Computed values

[r2SCAN+rVV10] bare Rh(111), surface Rh atom (bonded to 9 Rh; level with the surface's top heavy atom; one of 16 alike): smallest bond length d(Rh–Rh) = 2.65 Å, length of the longest rhodium–rhodium bond = 2.68 Å